Crystal  System  Functional  Remark  Solution energy (taking up monoclinic HfO2 and giving off monoclinic ZrO2) [eV per Hf]
isolated slab with 6 metal-atom layers built from bulk P21/c ZrO2 in the (-111) orientation  bare, 1 Hf substituting Zr per 44 Å² of cell area, dopants placed mid-slab  one-shot HSE06 on r2SCAN+rVV10 orbitals and geometries  not checked against measurements  0.004